[HSE06] Pt-Ni compound Pt4Ni5 (space group I4/mmm), (100) surface, 11.7 Å slab (remark: doubtful: the cells may be in different spin or electronic states, so their differences needn't come from the stated change): work function = 4.5 eV
[r²SCAN] Ta-Ru compound Ta5Ru, (010) slab, slab thickness ca. 14 Å, Miller indices {110} referred to the underlying cubic lattice: work function = 4.8 eV